crystal & space group & experiment & method & remark & enthalpy of formation [eV per atom] \\
\hline
CaTlI3 & P21/m & - & DFT-LDA & - & -1.5 \\
NiTeW & P3m1, No. 156 & - & rVV10 & - & 0.7 \\
Ca₂PtSe & P4/mmm, No. 123 & - & MS2 & doubtful: it includes the strain energy of another functional's geometry & -1.2 \\
Al₂In₄MgSr₄Zn & P1, No. 1 & - & PET-OMat-S (machine-learned potential) & - & -0.4 \\
Cu₂PdZr₂ & I4/mmm, No. 139 & - & r2SCAN meta-GGA & - & -0.3 \\
AuPd₅ & P4/mmm, No. 123 & - & HSE06 hybrid DFT & doubtful: it relaxed to a cell whose proportions differ from the given one's by over 8% & 0.0 \\
In₂N₅Sc₃ & Immm, No. 71 & - & r2SCAN meta-GGA & - & -1.3 \\
MgPb₂SnTe₄ & R3̄m, No. 166 & - & r2SCAN meta-GGA & - & -0.6 \\
B₂CaO₄ & Cccm, No. 66 & B2CaO4 (Pbcn): formation enthalpy = -2031 kJ/mol, or -3.0071 eV/atom (298 K) & r2SCAN meta-GGA & - & -2.8 \\
CSiTi₃ & Pm3̄m, No. 221 & - & HSE06 hybrid DFT & - & -0.7 \\
BNiRh₂Y & P4/mmm, No. 123 & - & RPA@r²SCAN & - & -0.7 \\
Hf₃S₄Te₂ & P3̄m1, No. 164 & - & rVV10 & - & -1.4 \\
Al₆MoNb & C2/m, No. 12 & - & TM & doubtful: it includes the strain energy of another functional's geometry & -0.4 \\
Al₃Fe₄Ge & P4/mmm, No. 123 & - & r2SCAN meta-GGA & - & 0.0 \\
ClH₆IO₂ & R3m, No. 160 & - & rVV10 & - & -0.8 \\
Mo₂Ti₃Zn & Cmmm, No. 65 & - & MACE-MPA-0 (machine-learned potential) & - & -0.2 \\
NiZnSi & Pmmm & - & DFT (PBEsol) & - & -0.2 \\
CdCuMg₂S₄ & R3m, No. 160 & - & HSE06 hybrid DFT & - & -0.9 \\
Ag₂PSe₄ & I4̄2m, No. 121 & - & DFT (PBEsol) & doubtful: it relaxed to a cell whose proportions differ from the given one's by over 8% & 0.0 \\
Sr2CaS3 & P-3m1 & - & DFT (PBEsol) & - & -2.2 \\
Pb3Mg2S3Se2 & R3m & - & PET-MAD-S 1.6 (machine-learned potential) & - & -1.0 \\
InScZn & F4̄3m, No. 216 & - & r2SCAN meta-GGA & - & -0.4 \\
AlGa₆Sb₇ & I4̄m2, No. 119 & - & DFT-LDA & doubtful: it includes the strain energy of another functional's geometry & -0.1 \\
Al₃BaZn & I4̄m2, No. 119 & - & PET-MAD-S 1.6 (machine-learned potential) & - & -0.3 \\